First-principles data

compound  symmetry  system  functional  remark  result
NiZr6Cl15  Im-3m  -  r²SCAN  -  rms displacement along one axis at 298 K (Ni) 0.084 Å; rms displacement along one axis at 298 K (Zr) 0.098 Å; rms displacement along one axis at 298 K (Cl) 0.130 Å
full-Heusler Ru$_{2}$TiSi  -  free holes  HSE06 + spin-orbit coupling  -  Seebeck coefficient at 300 K (doping 1e+18 per cm³) 391 μV/K; Seebeck coefficient at 300 K (doping 1e+19 per cm³) 206 μV/K; Seebeck coefficient at 300 K (doping 1e+20 per cm³) 75 μV/K
MnHC2O3  P21/c  at 300 K  r²SCAN  -  frequency below which heat is carried in 100 nm grains (50%) 63 cm-1; frequency below which heat is carried in 100 nm grains (90%) 169 cm-1
Na$_{3}$MoO$_{3}$N  Pmn2$_{1}$, orthorhombic  free holes  HSE06 + spin-orbit coupling  The holes are so heavy that they may hop rather than move in bands, which the calculation assumes  highest power factor over relaxation time (300 K) 15 ×10¹⁰ W/(m K² s); highest power factor over relaxation time (600 K) 18 ×10¹⁰ W/(m K² s); highest power factor over relaxation time (900 K) 16 ×10¹⁰ W/(m K² s)
Zr$_{2}$N  P4$_{2}$/mnm, tetragonal  -  r²SCAN  -  electron phonon coupling lambda 0.41; three lowest branches share of lambda 21 %; superconducting temperature 0.52 K; superconducting temperature anisotropic 0.84 K; superconducting temperature by McMillan's formula 0.62 K; superconducting temperature by Allen and Dynes formula 0.63 K
BaSrMgP$_{2}$  Cmc2$_{1}$, orthorhombic  n-type carriers  HSE06 + spin-orbit coupling  -  highest power factor over relaxation time (300 K) 3.9 ×10¹⁰ W/(m K² s); highest power factor over relaxation time (600 K) 14 ×10¹⁰ W/(m K² s); highest power factor over relaxation time (900 K) 28 ×10¹⁰ W/(m K² s)
YbMoO$_{4}$Cl  P$\bar{1}$, triclinic  -  r²SCAN  -  percent change of axes for 1 percent of volume (a) 0.46; percent change of axes for 1 percent of volume (b) 0.00; percent change of axes for 1 percent of volume (c) 0.47
Ba2Nb5O9  P4/mmm  -  r²SCAN  -  vibrational free energy (50 K) 58 meV/atom; vibrational free energy (100 K) 57 meV/atom; vibrational free energy (200 K) 47 meV/atom; vibrational free energy (298 K) 29 meV/atom; vibrational free energy (600 K) -63 meV/atom; vibrational free energy (1000 K) -243 meV/atom
Cu$_{2}$CdSnTeSe$_{3}$  Cm, monoclinic  n-type carriers  HSE06 + spin-orbit coupling  -  highest power factor over relaxation time (with a coefficient of at least 100 microvolt per K, 300 K) 1.1 ×10¹⁰ W/(m K² s); highest power factor over relaxation time (with a coefficient of at least 100 microvolt per K, 600 K) 4.9 ×10¹⁰ W/(m K² s); highest power factor over relaxation time (with a coefficient of at least 100 microvolt per K, 900 K) 14 ×10¹⁰ W/(m K² s)
MnGaMoO$_{6}$  P4$_{2}$nm, tetragonal  -  r2SCAN+U and HSE06  -  elastic constant (C11) 306 GPa; elastic constant (C12) 195 GPa; elastic constant (C13) 166 GPa; elastic constant (C33) 474 GPa; elastic constant (C44) 131 GPa; elastic constant (C66) 216 GPa
YS2  C2/m  at 600 K  r²SCAN  -  lattice thermal conductivity within one 100 nm grain (a) 3.4 W/(m K); lattice thermal conductivity within one 100 nm grain (b) 2.7 W/(m K); lattice thermal conductivity within one 100 nm grain (c) 2.9 W/(m K)
SiO$_{2}$ (silicon(IV) oxide)  R$\bar{3}$, rhombohedral  -  r²SCAN  -  nearest neighbours (Si–O) 1.61 Å
K(NH$_{3}$)$_{2}$NH$_{2}$  C222$_{1}$, orthorhombic  -  r2SCAN+rVV10 and r2SCAN  -  largest shear thickness coupling k2 0.6 %; largest clamped film e31f 0.08 C/m²; largest harvesting figure 0.14 GPa
NbIrSn  F-43m  holes  HSE06 + spin-orbit coupling  -  Seebeck coefficient at 600 K (doping 1e+18 per cm³) 743 μV/K; Seebeck coefficient at 600 K (doping 1e+19 per cm³) 545 μV/K; Seebeck coefficient at 600 K (doping 1e+20 per cm³) 350 μV/K; Seebeck coefficient at 600 K (doping 1e+21 per cm³) 177 μV/K
inverse perovskite Ca$_{3}$SnO  -  600 K  r²SCAN  -  lattice thermal conductivity 3.3 W/(m K); isotopically pure lattice thermal conductivity 3.4 W/(m K); lattice thermal conductivity in 100 nm grains 2.8 W/(m K); lattice thermal diffusivity 1.8 mm²/s; isochoric heat capacity 1.81 MJ/(m³ K); heat capacity weighted anharmonic linewidth percent of frequency 3.6
NbRu6Al5  Immm  -  r²SCAN  -  resistivity at 300 K (a) 17 μΩ cm; resistivity at 300 K (b) 17 μΩ cm; resistivity at 300 K (c) 28 μΩ cm
lithium barium uranium sulfide Li2Ba2US5  C2/m  -  r²SCAN  -  isochoric specific heat at 298 K 0.331 J/(g K)
ZnSb$_{2}$F$_{12}$ (zinc hexafluoroantimonate)  P$\bar{1}$, triclinic  n-type carriers  r2SCAN + spin-orbit coupling  -  Seebeck coefficient at 600 K (doping 1e+18 per cm³) -534 μV/K; Seebeck coefficient at 600 K (doping 1e+19 per cm³) -337 μV/K; Seebeck coefficient at 600 K (doping 1e+20 per cm³) -155 μV/K; Seebeck coefficient at 600 K (doping 1e+21 per cm³) -39 μV/K
ordered PbZr$_{0.25}$Ti$_{0.75}$O$_{3}$  I4mm, tetragonal  -  r²SCAN  -  refractive indices for light polarised (across c) 2.456; refractive indices for light polarised (along c) 2.389
KMgIrCl6  P-31c  -  r2SCAN+rVV10  -  rms displacement along one axis at 298 K (K) 0.154 Å; rms displacement along one axis at 298 K (Mg) 0.136 Å; rms displacement along one axis at 298 K (Ir) 0.118 Å; rms displacement along one axis at 298 K (Cl) 0.157 Å
sodalite-type Li$_{4}$Be$_{3}$(PO$_{4}$)$_{3}$Br  -  -  r²SCAN  -  mean on site force constant (Li) 62 N/m; mean on site force constant (Be) 268 N/m; mean on site force constant (P) 1073 N/m; mean on site force constant (O) 388 N/m; mean on site force constant (Br) 44 N/m
DyCuSn  P6$_{3}$mc, hexagonal  free holes  HSE06  -  Seebeck coefficient at 900 K (doping 1e+18 per cm³) -25 μV/K; Seebeck coefficient at 900 K (doping 1e+19 per cm³) -25 μV/K; Seebeck coefficient at 900 K (doping 1e+20 per cm³) -24 μV/K; Seebeck coefficient at 900 K (doping 1e+21 per cm³) 7 μV/K
AlB2-type TaB2  P6/mmm  -  r²SCAN  -  rms displacement along one axis at 298 K (Ta) 0.053 Å; rms displacement along one axis at 298 K (B) 0.059 Å
Ba$_{2}$CaIn$_{2}$As$_{4}$  C2/m, monoclinic  free holes  r2SCAN + spin-orbit coupling  The undoped crystal's own electrons and holes change the coefficient by 10 μV/K or more up to 10¹⁹ per cm³ at 600 K and up to 10¹⁹ at 900 K, and the second set's often at heavier doping and lower temperature too. Those values, of which some even have their sign reversed, hang on the gap, and on giving electrons and holes the same relaxation time. r2SCAN usually makes a gap too narrow. HSE06 gives these bands a gap of 0.76 eV  Seebeck coefficient at 300 K (doping 1e+18 per cm³) 569 μV/K; Seebeck coefficient at 300 K (doping 1e+19 per cm³) 372 μV/K; Seebeck coefficient at 300 K (doping 1e+20 per cm³) 185 μV/K; Seebeck coefficient at 300 K (doping 1e+21 per cm³) 42 μV/K